Simulation summary

[r²SCAN with HSE06 band edges] VSi2 on Si(111), with segregated Mo (remark: this method failed its lab check): n-type barrier height = 0.60 eV, p-type barrier height = 0.52 eV
[DFT (r2SCAN)] B replacing Si at the interface between C49-TiSi2(021) and Si(110), 1.19×10¹⁴ per cm² (remark: the contact is strongly strained; an idealized interface; this method failed its lab check): site energy w.r.t. the main interface site (substitutional, bulk-like Si) = 0.88 eV, E(Si site, 5th atomic layer of Si) − E(main interface site) = 0.68 eV, energy for Si-site substitution in the third atomic layer of Si with respect to the main interfacial site = 0.37 eV, energy difference ΔE (substitutional site in the 2nd Si atomic plane minus main interfacial site) = 0.00 eV, energy difference ΔE for Si-site substitution in the first Si atomic layer, measured from the main interface site = 0.15 eV, relative energy of the impurity replacing Si in the fourth C49-TiSi2 atomic layer, with respect to the main interface site = 0.23 eV